Calculated properties

Task: estimate the LDA result for ordered Sr0.25Ca0.75Po (Pm-3m, cubic).
Answer: onset of the high-absorption region (α ≥ 10/μm) 2.315 eV, reflectance R at λ = 589 nm 32.06 %, refractive index at 589 nm 3.581, imaginary refractive index (589 nm) 0.312, refractive index at 193 nm 1.051 and imaginary refractive index (193 nm) 2.028

Q: What does r²SCAN-L give for YCuSTe (P2_1/c, monoclinic)?
A: The calculated direct band gap is 0.716 eV.